First-principles data

[r²SCAN] Mg8Ir2Sn [Immm]: Ir 5d PDOS per atom integrated over occupied states = 8.8, band center ε_5d − E_F of occupied Ir states = -2.12 eV, Sn 5s PDOS per atom integrated over occupied states = 1.8, band center ε_5s − E_F of occupied Sn states = -7.66 eV, Sn 5p PDOS per atom integrated over occupied states = 4.4, band center ε_5p − E_F of occupied Sn states = -2.79 eV
[r2SCAN+rVV10] orthorhombic FrZnAmSe3 [Cmcm]: band center ε_4p − E_F of occupied Se states = -2.43 eV
[r2SCAN+rVV10] triclinic C7H10N2O2 [P-1]: N 2p PDOS per atom integrated over occupied states = 3.2, normalized first moment of the occupied N 2p projected density of states about the VBM = -3.84 eV
[r²SCAN] hexagonal Zr6InSb2 [P-62m]: absolute value of the nuclear quadrupole coupling constant of antimony = 70.6 MHz, highest-frequency Sb NQR line = 21.2 MHz
[r2SCAN+rVV10 shifted to the HSE06 gap] triclinic C8H16Ag2N8Pt [P-1]: direct absorption edge (α = 1 μm⁻¹) = 3.54 eV, theoretical E_onset − E_g = 0.04 eV, direct absorption edge (α = 10 μm⁻¹) = 3.56 eV, 589 nm absorption coefficient due to k-conserving transitions = 0.00 per μm, ideal solar cell efficiency η (thickness L = 0.5 μm, direct absorption) = 1.1 %
[r²SCAN] orthorhombic MgPd2Al5 [Immm]: abs. cross section per particle volume (small sphere in water, 400–700 nm) = 14 μm²/μm³, abs. cross section per particle volume (small sphere in water, 700–1350 nm) = 4.1 μm²/μm³
[r²SCAN] kappa-phase Hf9W4S: heat of formation = -0.31 eV atom⁻¹
[r2SCAN+rVV10] monoclinic KCuUSe4 [P2_1/m]: orbital-resolved DOS at E_F for Cu 3d (eV⁻¹ per Cu atom) = 0.11, orbital-resolved DOS at E_F for U 6d (eV⁻¹ per U atom) = 0.044, orbital-resolved DOS at E_F for U 5f (eV⁻¹ per U atom) = 0.75, orbital-resolved DOS at E_F for Se 4p (eV⁻¹ per Se atom) = 0.11
[r2SCAN+U] monoclinic CeAl2PuO6 [C2]: effective density of states in the valence band at 300 K = 1.2e+20 cm⁻³, separation of the two highest valence bands in the VBM spin channel = 0.24 eV, absolute VBM↑–VBM↓ separation = 2.77 eV
[r²SCAN] CeHTe [P-6m2]: DOS effective mass m_d* of the conduction band = 1.4 m0, effective density of states in the conduction band at 300 K = 4.1e+19 cm⁻³, energy offset of the next same-spin conduction band = 0.04 eV, hole effective mass m_p* = 16 m0, density of states effective mass of holes = 11 m0, effective density of states in the valence band at 300 K = 8.9e+20 cm⁻³
[r2SCAN+U] cubic CaCo3Pd4O12 [Im-3]: orbital-resolved DOS at E_F for Ca 3d (eV⁻¹ per Ca atom) = 0.022, orbital-resolved DOS at E_F for Co 3d (eV⁻¹ per Co atom) = 0.35, orbital-resolved DOS at E_F for Pd 4d (eV⁻¹ per Pd atom) = 0.64, orbital-resolved DOS at E_F for O 2p (eV⁻¹ per O atom) = 0.25
[r²SCAN] La2FeIr3P4 [P-4m2]: avg. Bader charge (La) = 1.60 e, avg. Bader charge (Fe) = 0.53 e, avg. Bader charge (Ir) = -0.69 e, avg. Bader charge (P) = -0.41 e
[HSE] triclinic C13H13Cl2CuN3OS [P-1]: theoretical band gap E_g = 2.26 eV
[r²SCAN] orthorhombic Zr4IrC2 [Cmcm] (remark: metallic, and in good metals electrons carry most of the heat): ratio of bulk modulus to shear modulus = 1.80, v_l = 6.14 km s⁻¹, shear-wave speed c_s = 3.47 km s⁻¹, average sound speed v_avg = 3.86 km s⁻¹, Debye characteristic temperature = 453 K, minimum lattice contribution to the thermal conductivity = 1.1 W/m-K
[r²SCAN] cubic Cu4InGe [F-43m]: reflectance dip wavelength = 520 nm, R_min at the reflectivity dip = 65 %
[r²SCAN] Y2O2(O2) [C2/m]: slope of E_g versus pressure = -15.2 meV/GPa, theoretical band-gap deformation potential dE_g/d ln V = 2.19 eV, bulk modulus B = 145 GPa
[r²SCAN] tetragonal Mn2Pd3Ag [P4/mmm]: atomic volume = 15.2 A^3/atom
[r²SCAN] Sr4MgZn2 [R-3m]: atomic volume = 35.6 A^3/atom
[r2SCAN shifted to the HSE06 gap] NaCuSe2 [Pnnm]: n_a(589 nm) = 3.54, refractive index at 589 nm for light polarized along b = 3.37, c-axis refractive index at 589 nm = 3.05
[r²SCAN] monoclinic PdGeSe [P2_1/c]: shortest Ge–Se bond length = 2.46 Å, shortest Pd–Ge bond length = 2.46 Å
[r²SCAN] tetragonal Ca2Pd4GeP3 [P-4m2]: interband part of Im ε(ω) at a photon energy of 0.5 eV = 59, interband part of Im ε(ω) at a photon energy of 0.75 eV = 39, interband part of Im ε(ω) at a photon energy of 1 eV = 29, interband part of Im ε(ω) at a photon energy of 1.25 eV = 23, interband part of Im ε(ω) at a photon energy of 1.5 eV = 20, interband part of Im ε(ω) at a photon energy of 2 eV = 10
[r²SCAN] tetragonal Ni12P5: mean Ni Bader volume = 10.0 Å^3, mean P Bader volume = 12.7 Å^3
[r2SCAN+rVV10] triclinic La6TcBr10 [P-1]: theoretical smallest valence-to-conduction band separation at the same k-point = 0.64 eV
[r²SCAN] cubic Ti6GaSn [Pm-3]: total DOS at the Fermi energy calculated with SOC = 0.81 per eV per atom
[r²SCAN] La3NiRh6Pt2 [R-3m]: real relative permittivity (n² − k²) at 633 nm = -7.3, ε_2 at 633 nm = 26
[HSE] IrNb3(PO4)6 [R3]: theoretical smallest valence-to-conduction band separation at the same k-point = 2.36 eV, theoretical band gap with SOC = 1.91 eV, theoretical smallest direct gap including spin–orbit coupling (SOC) = 1.91 eV
[r²SCAN] monoclinic ScPd2Si3 [C2/m]: D_calc = 5.80 g/cm3
[r²SCAN] Ag3VF8 [C222]: E_hull = 83 meV atom⁻¹, atomization energy per atom = 3.70 eV atom⁻¹, D_calc = 4.11 g/cm3
[r²SCAN] Na3RuO5 [P3121]: avg. Bader charge (Na) = 0.89 e, avg. Bader charge (Ru) = 2.29 e, avg. Bader charge (O) = -0.99 e
[r²SCAN] monoclinic CsSb2F7 [C2/c]: Cs 5p PDOS per atom integrated over occupied states = 6.0, normalized first moment of the occupied Cs 5p projected density of states about the VBM = -5.42 eV, Sb 5s PDOS per atom integrated over occupied states = 1.6, normalized first moment of the occupied Sb 5s projected density of states about the VBM = -4.97 eV, Sb 5p PDOS per atom integrated over occupied states = 1.2, normalized first moment of the occupied Sb 5p projected density of states about the VBM = -3.38 eV
[r2SCAN+rVV10] rhombohedral Rb4Y3ScS8 [R-3m]: in-plane (ab) hole effective mass = 0.63 m0, effective hole mass along the crystallographic c axis = 4.5 m0
[r²SCAN] TaAuAl [I4mm]: total DOS at the Fermi energy calculated with SOC = 0.54 per eV per atom